r²SCAN run on Zn5MgLa6 [Immm] finished: unscreened Drude plasma frequency ħω_p = 3.42 eV, lowest principal unscreened plasma frequency = 3.18 eV, lowest plasmon excitation energy = 11.54 eV, plasmonic quality factor −ε1/ε2 at 633 nm = 0.19, absorptance averaged over the solar spectrum in the opaque limit = 37 %, T_lum (film thickness 10 nm) = 21 %